DFT results

crystal & space group & system & method & remark & specific surface energy [J m-2] \\
\hline
TaW5Mo & Fmm2 & (100) surface, 7.9 Å film & r²SCAN+SOC & doubtful: it includes the strain energy of another functional's geometry & 4.0 \\
ordered Sn$_{0.5}$Ge$_{0.5}$O$_{2}$(001) slab & No. 12 & film thickness 7.4 Å & HSE12 & doubtful: it includes the strain energy of another functional's geometry & 0.6 \\